DFT results

Ta₄NbCN₄ (P3m1), Mo substituting for Nb, substituted fraction x = 1/4
functional: PBEsol
density of states within about 0.4 eV of the Fermi energy: 0.284 states/eV per atom

alpha-BiFeO₃, Au substituting for Bi, substituted fraction x = 1/8
functional: PBEsol
substitutional energy: 4.04 eV

Rb₂H₂Te (C2/c), (010)-oriented surface, film thickness 11.8 Å
functional: PBEsol
surface energy σ: 0.19 J/m²

Ba2ZrGeO6 (Fm-3m), neutral Ge vacancy, 40-atom cell
functional: r2SCAN
mean outward displacement of first-shell atoms from the defect site: 0.140 Å
maximum host-atom displacement Δr_max: 0.140 Å